r²SCAN predicts that A15 SbTi3 has a largest atomic magnetic moment of 0.59 μB, a magnetization of 0.42 T, a magnitude of the spin polarisation of the Fermi-level density of states of 3 % and an energy of the lowest non-ferromagnetic order relative to the ferromagnetic state of 14 meV per magnetic atom.